DFT results

| formula | symmetry | case | functional | remark | result |
|---|---|---|---|---|---|
| 2H-SiC | - | neutral F interstitial (Fᵢ), silicon-rich, 48 atoms/cell | r2SCAN | - | ΔE_f 2.18 eV |
| Mg₂Cu₂SnSb | Pmn2₁, #31 | - | r2SCAN | - | a-axis length 4.347 Å; lattice constant b 8.757 Å; c 6.174 Å; crystallographic density D_x 5.882 g/cm3; average distance from each atom to its closest neighbor 2.659 Å; shortest interatomic distance 2.649 Å |
| HfTiV₂O₈ | Pm, #6 | - | revTPSS | doubtful | average electron effective mass 1.69 mₑ |
| CoAgIr | Imm2 | (100) surface, 4.0 Å film | PBEsol | - | density of electronic states g(E) within roughly 0.2 eV on either side of the Fermi level 1.584 states/eV per atom; maximum site-projected spin moment 2.021 μ_B |
| Na₃BS₃ | C2/c, #15 | - | PBEsol | - | reciprocal of the direction-averaged inverse hole effective mass 1.814 mₑ |
| InGa | Pm-3m | (110) surface, 12.5 Å film | PBEsol | - | theoretical electronic band gap 0.00 eV |
| FeB4 | Pnnm | (010) surface, 5.3 Å film | PBE | doubtful | density of electronic states g(E) within roughly 0.2 eV on either side of the Fermi level 0.486 states/eV per atom |
| monoclinic NaOH | P2₁/m, #11 | (0 1 0) face, 6.7-Å-thick slab | HSE06@PBE | - | theoretical lowest direct bandgap 4.398 eV |
| Li₂CdSiO₄ | C222₁, #20 | - | LDA | doubtful | reciprocal of the direction-averaged inverse hole effective mass 2.653 mₑ |
| rock-salt InN | - | (0 0 1) face, 4.6-Å-thick slab | PBE | doubtful: it includes the strain energy of another functional's geometry | γ_surf 0.67 J/m² |
| Na3PSe4 | P-421c | Ge substituting for P, 1 in 4 | SevenNet-0 (machine-learned potential) | - | substitution energy -0.27 eV |
| Nb₂Mo₂S₃Se₂Te₃ | Pm, #6 | - | HSE06 | - | theoretical electronic band gap 0.00 eV |